Simulation summary

Q: What does r2SCAN meta-GGA give for the (111) surface of half-Heusler ZrIrAs (F-43m) (remark: may be polar)?
A: The surface energy is 1.79 J/m2.

Q: What does r2SCAN meta-GGA give for a (121) slab of molybdenum nitride (Mo₄N₃) (Imm2)?
A: The surface energy is 2.52 J/m2.

Task: estimate the r2SCAN meta-GGA result for the (001) surface of La6Ir2O (P21/c).
Answer: work function 2.52 eV

Q: What does r2SCAN meta-GGA give for hafnium titanium nitride (HfTi₅N₅) (Cm)?
A: The magnetic moment is 0.00 μB/atom.